crystal  space group  system  functional  result
(101̄1)-oriented Ir₄Cd surface  R3̄m  9.5 Å thick film  DFT (LDA)  density of states within about 0.2 eV of the Fermi level 1.131 states/eV per atom
MoN  I4/mmm  (110) surface, 6.0 Å film  DFT (LDA)  density of states within about 0.2 eV of the Fermi level 0.309 states/eV per atom
(110)-oriented B2 YRh surface  -  4.8 Å thick film  DFT-PBEsol  density of states within about 0.2 eV of the Fermi level 0.549 states/eV per atom
MnP-type PdSi  -  -  WC  density of states within about 0.2 eV of the Fermi level 0.249 states/eV per atom
ZrGa2  Cmmm  (010) surface, 19.5 Å film  DFT-PBE  density of states within about 0.2 eV of the Fermi level 0.371 states/eV per atom
PtNi₅  Pmmm  -  DFT-PBE  density of states within about 0.2 eV of the Fermi level 1.637 states/eV per atom; spin polarisation near the Fermi level -75.34 %; largest spin moment on one atom 0.689 μB
(100)-oriented PtNi₃ surface  C2/m  4.2 Å thick film  DFT-PBE  density of states within about 0.2 eV of the Fermi level 1.829 states/eV per atom; spin polarisation near the Fermi level -75.00 %; largest spin moment on one atom 0.802 μB
(001)-oriented CoNiGeSi surface  P2₁/m  17.5 Å thick film  DFT-PBEsol  density of states within about 0.2 eV of the Fermi level 0.442 states/eV per atom